Simulation summary

Crystal & System & Functional & Remark & d$_{min}$(Mo_ads-W_surf) [angstrom] \\
\hline
Mo(C$_{6}$H$_{6}$)$_{2}$/W(110), clean surface & molecular adsorption, coverage 0.88 nm⁻² & rev-vdW-DF2 & partly dissociated, with a bond stretched by over 18% & 2.73 \\